{"formula": "BeCdSe2", "sg": "I-42d", "case": "neutral Be vacancy, 32-atom cell", "xc": "HSE12s", "calculated largest Eg near the Fermi energy [eV]": 2.590, "calculated highest occupied to lowest unoccupied eigenvalue gap [eV]": 0.000}
{"formula": "Mg3S2Se", "sg": "Cc", "case": "neutral vacant sulfur site (site 1 of 2), 72-atom simulation cell", "xc": "GGA-PBEsol", "calculated largest Eg near the Fermi energy [eV]": 2.056, "calculated highest occupied to lowest unoccupied eigenvalue gap [eV]": 2.056}
{"formula": "lithium scandium niobium nitride (LiSc2NbN4)", "sg": "Fmm2", "case": "bismuth-on-scandium substitution, substitution level 1/8", "xc": "HSE", "calculated largest Eg near the Fermi energy [eV]": 1.801, "calculated highest occupied to lowest unoccupied eigenvalue gap [eV]": 1.801}
{"formula": "magnesium hafnium titanium nitride (Mg2HfTiN4)", "sg": "P2/m", "xc": "SG4", "calculated largest Eg near the Fermi energy [eV]": 0.543, "calculated highest occupied to lowest unoccupied eigenvalue gap [eV]": 0.543}